[HSE06 hybrid DFT] NbSiP in P4/nmm, No. 129, +3% shear, axes [001] and [110]: calculated energy gap = 0.00 eV
[r2SCAN meta-GGA] PtAuZn in I4mm: formation energy = -0.32 eV/atom
[rSCAN] K2RbH2F in I4/mmm, No. 139: calculated energy gap = 4.14 eV
[DFT (PBEsol)] Pb3Sr2BaS6 in C2/m, No. 12: K0 = 55 GPa
[DFT-LDA] BaGeTe2 in R-3m, No. 166 (remark: doubtful): effective mass of electrons = 0.18 m_e
[r2SCAN meta-GGA] B20 cobalt monosilicide, [110] axis strained uniaxially by -1.2%: theoretical density = 6.903 g/cm^3, mean nearest-neighbor separation = 2.289 Å, minimum distance from Si to its nearest neighbors = 2.280 Å, maximum first-shell Si–neighbour separation r_max = 2.719 Å, average lateral strain = 0.331 %; vs lab value: unstrained CoSi (cubic, P213): density = 6.65 g/cm³
[DFT (PBEsol)] GaZn2AgBa in Imm2, No. 44: volume = 21.8 Å^3/atom
[r2SCAN meta-GGA] Ni2AuAl in P4/mmm: lowest optical phonon frequency at Γ (imaginary shown as negative) = 124.6 cm-1
[HSE06+D3(BJ)] ZnNaCl3 in Cmc21, No. 36 (remark: without LO-TO splitting): ω_max(Γ) = 334 cm-1
[r2SCAN meta-GGA] GaMoNbSc in P4mm, No. 99, (110) in-plane biaxial strain of +0.5%: volume = 17.7 Å^3/atom
[DFT (PBEsol)] α-IrV in Cmmm, No. 65, [100] axis strained uniaxially by -0.5% (remark: without LO-TO splitting): ω_max(Γ) = 340 cm-1
[r2SCAN meta-GGA] Fe6Co4MnNi in C2/m: lowest optical phonon frequency at Γ (imaginary shown as negative) = 139.2 cm-1
[rMS-RPBEl] ZnPd2Au in P4/mmm, No. 123: formation energy = -0.34 eV/atom
[rVV10] ordered Zr0.5Ti0.5SeS in P2/m, No. 10 (remark: doubtful: the cell and its end members may not have kept one structure): excess enthalpy over a mechanical mixture of P2/m ZrTiS4 and P2/m ZrTiSe4 = 11.17 meV/atom
[B3PW91] ZrMgN2 in R-3m, No. 166: calculated Eg^dir = 3.615 eV
[SevenNet-l3i5 (machine-learned potential)] Al6Ir2CoNbTi2 in Amm2, No. 38 (remark: doubtful: it relaxed to a cell whose proportions differ from the given one's by over 8%): volume = 14.8 Å^3/atom